Calculated properties

formula, space group, case, method, γ_surf [J m-2]
Ti5In2Bi intermetallic, I4/mmm, "(100) surface plane, film 4.2 angstroms in thickness", r2SCAN+rVV10, 1.53